Calculations on monoclinic ordered Bi4Te0.5Se1.5S (space group No. 6) with PBEsol+D3(BJ) (remark: doubtful: it includes the strain energy of another functional's geometry) yield a ΔH_mix relative to Bi4Se2S (R-3m) and Bi4Te2S (R-3m) of 3.050 meV/atom.